Calculated properties

When the reaction Ni(CH2CHCH2)2* → Ni(CH2CHCH2)(CH2CCH2)* + H* on Si-terminated NiSi2(111) precovered with 7.8 Cl per nm² (1.15 nm² cell) is calculated with harmonic transition-state theory on optB88-vdW//rev-vdW-DF2 (remark: the same calculation in rev-vdW-DF2 missed its lab check on clean surfaces' barriers; the surface itself rearranges; the layer rearranges into a higher form than its reference, and a lower one may exist; may be too fast, as any rise to the separated fragments isn't counted), the log10 of the reaction probability per collision from the gas (300 °C, if the layer doesn't block it) is -20.2. When gaseous Pt2(CO)2Cl4 (from the crystal with space group P42/m, 2 formula units per primitive cell) is calculated with rev-vdW-DF2, the dipole moment is 0.55 D, the lowest harmonic wavenumber is 15 cm-1, the mean Pt-Cl bond length is 2.337 Å and the mean Pt-C bond length is 1.834 Å. When a Br atom (bonded to 2 La of the surface; accepting 2 H bonds from O) of reacted HBr (split into Br (on La) and H (on O)) on hexagonal La2O3(0001) hydroxylated to 10.0 OH groups/nm² (surface coverage 0.83 nm⁻²) is calculated with HSE06 ΔSCF on r2SCAN+rVV10 geometries (remark: not checked against measurements; one of several forms of this termination; the surface is metastable, as it has a lower form; other products may be lower; a little less sure, as it converged slowly), the core-level Br 3d5/2 binding-energy shift (relative to Br bonded to H in gaseous HBr) is -5.23 eV. We ran DFT-r2SCAN on CoAl (cobalt aluminide) (space group Pm-3m, no. 221) ((110) biaxial tension, equal in-plane strains, zero out-of-plane normal stress) (remark: run without spin, though a magnetic state lies lower at the highest stress) and found that its volume change (at 0.8% biaxial strain) is 1.2 %, its volume change (at 2% biaxial strain) is 3.0 %, its volume change (at 4% biaxial strain) is 5.9 %, its volume change (at 6% biaxial strain) is 8.8 %, its volume change (at 8% biaxial strain) is 11.6 % and its volume change (at 10% biaxial strain) is 14.2 %. We ran HSE06 ΔSCF on HSE06+D3(BJ) geometries on a Hf atom (bonded to 6 O at 2.02 to 2.46 Å; 2.1 Å from the defect's centre; 2.0 Å into the amorphous HfO2 from the interface) at an O dangling bond (backed by one Hf) (charge -1; 2.0 Å into the amorphous HfO2 from the interface) in a stack of amorphous HfO2 on single-layer WS2 (remark: atoms' shifts narrowly missed their lab check; one small model of the interface; the frozen core made Hf's shifts 21% too large in test molecules) and found that its core-level Hf 4f binding-energy shift (relative to the same atom without the defect) is -0.22 eV. When the reaction N-H* + Ge(NMe2)4 → N-Ge(NMe2)3* + HNMe2 (first ligand exchange) on β-Si3N4(0001) functionalized with 6.0 NH2 and 6.0 NH per square nanometer (simulation box cross-sectional area: 1.50 nm2) is calculated with r2SCAN+rVV10 (remark: charges from the smooth valence density), the Bader charge of the reacting H atom at the transition state is 0.53 e and the Bader charge of the reacting Ge atom at the transition state is 2.07 e. We ran HSE06 on r2SCAN geometries on an In atom (bonded to 4 O; 3.58 Å from the defect) at an O vacancy with one H 2.2 Å away (charge -1; as H on metal; the missing O was bonded to 2 In and 1 Zn; the metals nearest to the vacant site are Zn at 1.7 Å, In at 2.0 Å, In at 2.4 Å, Zn at 2.9 Å and Ga at 3.5 Å) in amorphous indium gallium zinc oxide with an atomic ratio of In:Ga:Zn = 2:1:2 (remark: such values missed their lab check, which had only other elements; a learned potential made the glass; metals trap two of the electrons, and in HSE06 such forms are almost never as stable as charge +1) and found that its quadrupole coupling C_Q of ¹¹⁵In is 340 MHz. We ran DD-PBE0 on H_i defect in amorphous In-Zn oxide, cation ratio In:Zn = 5:1 (174-atom model no. 7, EF = E_CBM, chemical potential from ½H2) (remark: a learned potential made the glass; the activation energy is too high, to judge by measurements) and found that its lowest formation energy plus long-range migration barrier (charge +1) is -0.07 eV. When the Ga_Sn-Nb_Sn complex in rutile tin dioxide (space group P42/mnm, no. 136) (lowest formation energy configuration for each q) is calculated with DFT-HSE06 (remark: not checked against measurements), the relaxation volume (charge +1, Fermi level at the valence band top) is -5.0 Å³ and the relaxation volume (charge +1, Fermi level at the conduction band bottom) is 3.8 Å³. When the point defect N_O in cuprite (cuprous oxide) (total magnetic moment 1 μB for q = 0 and 0 μB for q = -1) is calculated with DFT-HSE06, the mass-weighted displacement ΔQ between the charge states (0/-1) is 2.43 amu^½ Å and the largest displacement of an atom between the charge states (0/-1) is 0.09 Å. When a Ga atom (bonded to 4 O; to 5 O without the defect; 2.70 Å from the defect) at interstitial H (charge +1; as a hydroxyl; nearest metals Zn at 2.3 Å, Zn at 2.6 Å, In at 2.7 Å, Ga at 2.7 Å and Zn at 2.7 Å) in a-InGaZnO4 (cooling rate 270 K/ps) is calculated with DFT-r2SCAN (remark: not checked against measurements; a learned potential made the glass; without the cell's charged background, about 0.2 eV higher per unit of positive charge; with the core hole its sign may differ), the initial-state Ga 1s binding-energy shift (relative to its element's mean in the defect-free film) is -0.25 eV and the initial-state Ga 1s binding-energy shift (relative to the same atom without the defect) is 0.09 eV. When the S_O-W_Hf complex in monoclinic hafnium oxide (charge -1, spin 3/2, on the O site with 3 Hf at a mean 2.08 Å, about C1 symmetry, nucleus: Hf with 7 O at 2.05 to 2.31 Å, 3.13 Å from the atom with the most spin) is calculated with DD-PBE0 on HSE06 geometries (remark: hardly checked against measurements for such a metal; the isotropic part lacks core polarization), the isotropic ¹⁷⁷Hf hyperfine coupling a is 6.09 MHz and the axial ¹⁷⁷Hf hyperfine coupling b (A∥ = a + 2b) is -0.13 MHz. We ran DFT-r2SCAN on vacancy-mediated migration of Cu in TaN (tantalum nitride) (space group P-62m, no. 189) (Ta-site substitutional–vacancy pair, vacancy also on the Ta site) (remark: this method missed its lab check; may not be converged with the cell's size) and found that its activation energy of diffusion at a fixed vacancy concentration is 3.84 eV. When an In atom (bonded to 5 O; to 6 O without the defect; 3.45 Å from the defect) at an O vacancy holding one H (charge -1; as H on metal; the missing O was bonded to 2 In and 1 Ga; nearest metals Ga at 1.8 Å, In at 2.0 Å, In at 2.4 Å, In at 3.4 Å and In at 3.5 Å) in a-InGaO (In:Ga = 2:1) is calculated with LAK on r2SCAN geometries (remark: such values missed their lab check, which had only other elements; a learned potential made the glass; it may ionize in a larger cell; metals trap two of the electrons, and in HSE06 such forms are almost never as stable as charge +1; includes a lasting rearrangement of the glass), the quadrupole coupling C_Q of ¹¹⁵In is -162 MHz. We ran PBEsol ΔSCF on r2SCAN+rVV10 geometries on an O atom (bonded to C and Hf) of intact adsorbed Hf(OEt)4 on Ru(0001) (clean surface) (surface coverage 0.63 nm⁻²) (remark: not checked against measurements) and found that its core-level O 1s binding-energy shift (relative to O bonded to C and Hf in gaseous Hf(OEt)4, a mean over 4 such atoms, after adding the adsorbate-free surface's work function) is -0.34 eV. When Pca2₁ HfO2 with 3.12% Y on cation sites and 1.56% H on anion sites (unstressed, disorder represented by a single Hf31YO63H quasirandom cell) is calculated with r2SCAN+rVV10 (remark: not checked against measurements), the theoretical band gap (counting any defect levels) is 4.85 eV. We ran PBEsol ΔSCF on r2SCAN+rVV10 geometries on a surface O atom (bonded to 2 Ga, and to Si of the adsorbate; level with the adsorbate-free surface's top heavy atom) beside reacted SiH4 (split into SiH3 (on O) and H (on Ga)) on bare β-Ga2O3 (010) surface (surface coverage 0.73 nm⁻²) (remark: its lab check passed, but had no case like this; the surface is metastable, as it has a lower form; other products may be lower) and found that its core-level O 1s binding energy (from the vacuum level of the adsorbate-free surface, calibrated to one measured line) is 537.42 eV and its core-level O 1s binding-energy shift (relative to the substrate's own line) is 1.00 eV. We ran ωB97X-D3(BJ) on gaseous Ti(OMe)4(SMe2)⁻ (doublet, anion of: (dimethyl sulfide)tetramethoxotitanium) and found that its shortest Ti-O distance (center to ligand) is 1.926 Å, its longest Ti-O distance (center to ligand) is 1.954 Å, its Ti-S distance is 2.733 Å, its smallest O-Ti-O angle is 97 degrees, its largest O-Ti-O angle is 127 degrees and its smallest O-Ti-S angle is 81 degrees. We ran PBEsol ΔSCF on HSE06 geometries on an added W atom (bonded to 4 O at 1.74 to 1.82 Å; 1.4 Å into the amorphous InGaZnO4 from the interface) at W on Ga's site with added F (charge +2; at the interface) in a stack of a-Al2O3 on a-InGaZnO4 (remark: atoms' shifts narrowly missed their lab check; one small model of the interface; includes a wider rearrangement of the stack; atoms move off their sites; a final state kept from drawing electrons into an empty level) and found that its core-level W 4f7/2 binding energy (from the valence band maximum of amorphous InGaZnO4, calibrated to one measured line) is 33.55 eV. We ran PBEsol + Landauer transport on Ag at the Σ3 (112)[1-10] symmetric tilt grain boundary in fcc Rh (substituting for Rh, 5.65 solute atoms per nm²) (remark: the same calculation in r2SCAN missed its lab check on pure metals' clean boundaries; the solute changed the boundary's structure; may not be converged) and found that its specific resistance added to the clean boundary's is 0.163 fΩ m², its specific resistance is 0.548 fΩ m², its mean electron reflection probability is 55.7 % and its Landauer conductance per area is 1.016 ×10¹⁵ S/m². We ran DFT-HSE06 on the F_O-P_Si complex in ZrSiO4 (zirconium silicate) (space group I41/amd, no. 141) (lowest formation energy configuration for each q) (remark: not checked against measurements) and found that its lowest principal value of the elastic dipole (positive if it expands the crystal) (charge 0) is 0.6 eV, its middle principal value of the elastic dipole (positive if it expands the crystal) (charge 0) is 2.9 eV and its highest principal value of the elastic dipole (positive if it expands the crystal) (charge 0) is 8.5 eV. When Sc,W-codoped polar orthorhombic HfO2 (Pca2₁) with 12.5% Sc and 6.25% W on the cation sites (fully relaxed, one Hf26Sc4W2O64 special quasirandom structure (SQS), single-domain, x_1 along the long axis and x_3 along P, with P referenced to fluorite) is calculated with DFT-HSE06 (remark: not checked against measurements), the elastic constant C44 is 91 GPa, the elastic constant C55 is 73 GPa and the elastic constant C66 is 116 GPa. We ran transition-state theory on r2SCAN+rVV10 on the reaction Si-N + H2S → Si-SH + H-N of one molecule with one Si-N bond in H-containing amorphous SiOCN (11 at.% H, simulated as Si40O40N18C10H14) (a 1.74 Å bond chosen as representative, with 3 O and 1 N on the attacked Si and 1 H and 2 Si on the leaving N, whose other bonds make 107° and 139° with it) (remark: not checked against measurements; the glass is a bond-switching model; may be several orders of magnitude too high; the attacked bond doesn't fully break; no tunnelling or back reaction) and found that its log10 of the rate constant in s⁻¹ (once the molecule is beside the bond, 25 °C) is -32.1 and its log10 of the rate per bond in s⁻¹ (in equilibrium with the gas at 1 bar, 25 °C) is -33.1. We ran LDA on r2SCAN+rVV10 geometries on a shorted capacitor of polar (Pca21) Hf0.5Zr0.5O2 (001) between Mo(110) electrodes (8 cation planes thick, ordered alloy, bcc Mo strained to fit the film, abrupt single-domain model, polarization counted from cubic fluorite, with Ru in place of the metal of the electrode's first plane at its top interface, polarized toward the top interface) (remark: not checked against measurements; an electrode reconstructed) and found that its out-of-plane electric field in the film (negative if it opposes the polarization) is 4.7 MV/cm. We ran transition-state theory with Eckart tunneling on ωB97M-V//ωB97X-D3(BJ) on the homogeneous gas-phase protolytic reaction between WO(CH3O)2F2 and CH3OH producing WO(CH3O)3F and HF (remark: this method missed its lab check on rates; overstated, as the saddle lies below the reactants) and found that its log10 of the reaction probability per collision (100 °C, high-pressure limit) is -4.9, its log10 of the reaction probability per collision (200 °C, high-pressure limit) is -5.1, its log10 of the reaction probability per collision (300 °C, high-pressure limit) is -5.2 and its log10 of the reaction probability per collision (400 °C, high-pressure limit) is -5.3. We ran LAK on r2SCAN geometries on the P-4m2 phase of GaAlAs2 in which zinc substitutes for 12.5% of the aluminum atoms (1.4×10²¹ dopants per cm³) (chemically ordered alloy, periodic neutral impurities, r2SCAN lattice of the undoped host, spin-orbit coupling neglected) (remark: the same calculation in HSE06 missed its lab check) and found that its theoretical change in the band gap (undoped host with as many holes in jellium) is 0.018 eV, its rise of the absorption edge (undoped host with as many holes in jellium) is 0.340 eV, its optical effective mass (undoped host with as many holes in jellium) is 0.529 m_e and its unscreened plasma energy (undoped host with as many holes in jellium) is 1.89 eV. When the reaction AlI3* → AlI2* + I* on Al-terminated Al3Ta(110) precovered with 8.6 CH3O per nm² (1.4 nm² cell) is calculated with RPBE//rev-vdW-DF2 (remark: the layer has a lower arrangement that the search missed; the surface itself rearranges; only an estimate, as no saddle converged), the energy of the transition state relative to the gas-phase reactant is 1.83 eV. When the reaction O-InMe2* + O3 → O-InMe(CH2-OOOH)* (oxidant's insertion; following O-H* + InMe3 → O-InMe2* + CH4; the grafted In is bonded to one O and one OH of the surface) on hydroxylated (111) surface of bixbyite-type In2O3, bearing 3.4 bridging OH groups per square nanometre (slab model with a 1.78 nm² lateral cell) is calculated with transition-state theory on HSE06-D3(BJ)//r2SCAN+rVV10 (remark: not checked against measurements; a higher saddle may lie on the way; a lower path may exist; one determinant describes ozone poorly), the log10 of the rate of crossing the barrier in s⁻¹ (from the gas at 1 Torr, per free site, 100 °C) is -2.0, the log10 of the rate of crossing the barrier in s⁻¹ (from the gas at 1 Torr, per free site, 200 °C) is -1.3, the log10 of the rate of crossing the barrier in s⁻¹ (from the gas at 1 Torr, per free site, 300 °C) is -0.8, the log10 of the rate of crossing the barrier in s⁻¹ (from the gas at 1 Torr, per free site, 400 °C) is -0.3, the log10 of the rate constant of crossing the barrier in s⁻¹ (from the adsorbed state, 100 °C) is 2.5 and the log10 of the rate constant of crossing the barrier in s⁻¹ (from the adsorbed state, 200 °C) is 4.8. We ran r2SCAN on r2SCAN+rVV10 geometries on a surface Ge atom (bonded to 3 Ge, and to O of the adsorbate; 1.7 Å below the adsorbate-free surface's top heavy atom) beside reacted CO (turned into CHO2 (with OH from the slab, on Ge)) on Ge(100)-(2×1) with one OH and one H coadsorbed on each dimer in a non-alternating arrangement along the row (surface coverage 0.78 nm⁻²) (remark: other products may be lower) and found that its Bader charge of Ge (ground state) is 0.54 e and its Bader charge of Ge (with the core hole, counting its charge) is 0.32 e. We ran LAK on r2SCAN geometries on a Zn atom (with a share of the trapped electrons; neighbours O at 2.10, 2.12 and 2.14 Å; nearest metal Ga at 2.43 Å; 4.0 Å from the defect) at interstitial H (charge -1; as a hydroxyl; nearest metals Ga at 2.4 Å, Zn at 2.7 Å, Ga at 2.8 Å, Ga at 3.0 Å and Ga at 3.0 Å) in amorphous Ga-Zn oxide (Ga:Zn = 2:1) (remark: such values missed their lab check; a learned potential made the glass; metals trap two of the electrons) and found that its quadrupole coupling C_Q of ⁶⁷Zn is -18.9 MHz and its field-gradient asymmetry η is 0.83. When perovskite CaTiO3 with 2 Er substituting for Ti and 1 O vacancy per 8 formula units (lowest-energy configuration found, zero stress, space group P1, pseudocubic axes with a ≤ b ≤ c) is calculated with r2SCAN+rVV10 (remark: not checked against measurements), the lattice constant a is 3.857 Å, the lattice constant b is 3.867 Å, the lattice constant c is 3.992 Å, the volume per formula unit is 59.53 Å³, the mean bond angle at the anions that join octahedra is 148.1 degrees and the largest deviation of a cell angle from 90° is 0.5 degrees. We ran CCSD(T) with measured sublimation enthalpies and rev-vdW-DF2's formation energy of the solid on the reaction Ti(N(CH3)2)3Cp(g) + 2 SiH3Cl(g) → TiSi(s) + 3 CH3NCH2(g) + SiCl2(g) + 5/2 C2H4(g) + 2 H2(g) and found that its reaction enthalpy at 298 K is 5.12 eV.